Calculations on Mo3WSe12 (space group R-3) with PET-OMAD-S (machine-learned potential) yield a formation energy of -0.23 eV per atom.

With WC, we obtain for CIn2N2O2 (space group P6_3/mmc) (remark: doubtful: it includes the strain energy of another functional's geometry) a formation energy of -0.69 eV per atom.